DFT results

* monoclinic (P21/c) HfO2 with Y on 12.5% of the cation sites and compensating vacancies on 3.12% of the O sites, clamped to the polar phase's (001) plane at -2% biaxial strain, in its own lowest orientation, one quasi-random Hf28Y4O62 cell: LDA (remark: not checked against measurements) direction-averaged clamped-strain static permittivity 16.5, clamped static out-of-plane κ for the long axis along the film normal and the 2-fold axis in the film plane 14.7, average high-frequency dielectric constant ε∞ 4.88, smallest principal component of the clamped static dielectric tensor 14.5, intermediate principal static dielectric constant (strain-clamped) 17.0, largest principal static dielectric constant at fixed strain 18.0
* perovskite SrZrO3 with 1 substitutional In_Zr and 1 interstitial H in 8 formula units, lowest arrangement found, stress-free, space group P1, pseudocubic axes a ≤ b ≤ c, single domain at 0 K and fixed strain: r2SCAN+rVV10 with PBEsol's Born charges and ε∞ (remark: this method missed its lab check; the cell is polar, so this may be a frozen ferroelectric's response) average static dielectric constant 30.4, total (electronic + ionic) dielectric constant along a 27.2, εb(0) 28.7, c-axis static dielectric constant 35.4